Simulation summary

* a 4-atom Ir cluster on hydroxylated α-Al2O3(0001), with 15.3 bridging OH per nm², lowest form found, unreacted with the surface: rev-vdW-DF2 (remark: the same calculation in r2SCAN+rVV10 missed its lab check; the intact adatom is only metastable) binding energy per atom against isolated adatoms (positive if bound) 2.75 eV, energy to detach one atom as an isolated adatom 4.29 eV
* aminated monoclinic HfO2(001), with 3.8 bridging NH2 and 3.8 bridging OH per nm², band of the wag of NH2 bonded to two Hf (mixed with the twist of NH2 bonded to two Hf; 2 modes per cell) at the reacting site before the step N-H* + MoO2Cl2 → N-MoO2Cl* + HCl, 1.1 nm² cell: r2SCAN+rVV10 (remark: such values missed their lab check in r2SCAN+rVV10) harmonic wavenumber of the band's lowest mode 728 cm-1, harmonic wavenumber of the band's highest mode 732 cm-1
* gaseous CoCp(py)⁺, quartet, cation of: (cyclopentadienyl)(pyridine)cobalt: ωB97X-D3(BJ) zero-point energy 4.808 eV
* α-quartz SiO2 (space group P3221), Ga on Si's site next to N on O's site, in its lowest form at each charge: HSE (remark: the supercell may bias an open shell's anisotropy; depends on the cell's size; not checked against measurements) lowest principal value of the elastic dipole (positive if it expands the crystal) (charge +1, Fermi level at the valence band top) -22.1 eV, middle principal value of the elastic dipole (positive if it expands the crystal) (charge +1, Fermi level at the valence band top) 5.9 eV, highest principal value of the elastic dipole (positive if it expands the crystal) (charge +1, Fermi level at the valence band top) 11.6 eV
* non-crystalline In–Ga–Zn oxide with [In]:[Ga]:[Zn] = 1:4:1, O atom (bonded to 1 In and 2 Ga at 1.91 to 2.12 Å), quenched, defect-free, sample ID 8: r²SCAN (remark: such values missed their lab check; a learned potential made the glass) quadrupole coupling C_Q of ¹⁷O 3.62 MHz, field-gradient asymmetry η 0.53
* GaAs (110) surface, otherwise clean, reaction H2(g) + Cl* → H* + HCl(g) (exchange with a surface group; the molecule's H atom bonds to the surface group's Cl atom, and the rest of the molecule stays on the surface) at a surface Ga atom, next to an H-covered As atom, in-plane cell area 1.35 nm²: ωB97M-V//r2SCAN+rVV10 (remark: not checked against measurements) adsorption energy before reaction (negative if bound) -0.15 eV, reaction energy (from the separated reactants to the separated products) 1.09 eV
* non-crystalline In–Ga–Zn oxide with [In]:[Ga]:[Zn] = 2:1:3, O atom (bonded to 1 In, 1 Ga and 1 Zn; to 2 In, 1 Ga and 1 Zn without the defect; 2.83 Å from the defect) at an O vacancy (charge +2; the missing O was bonded to 1 Ga and 3 Zn; nearest metals Zn at 2.3 Å, Zn at 2.4 Å, Zn at 2.6 Å, Ga at 3.0 Å and Zn at 3.4 Å): r²SCAN (remark: not checked against measurements; a learned potential made the glass; without the cell's charged background, about 0.2 eV higher per unit of positive charge; with the core hole its sign may differ) initial-state O 1s binding-energy shift (relative to its element's mean in the defect-free film) 0.08 eV, initial-state O 1s binding-energy shift (relative to the same atom without the defect) 0.12 eV
* amorphous phase of InGaZnO₄ (3 K/ps quench), Ga atom (bonded to 4 O; 3.71 Å from the defect) at an O vacancy (charge +2; the missing O was bonded to 2 Ga and 2 Zn; nearest metals Ga at 2.1 Å, Zn at 2.2 Å, Zn at 2.3 Å, Ga at 2.4 Å and In at 3.4 Å): LAK on r2SCAN geometries (remark: such values missed their lab check; a learned potential made the glass) quadrupole coupling C_Q of ⁷¹Ga 18.7 MHz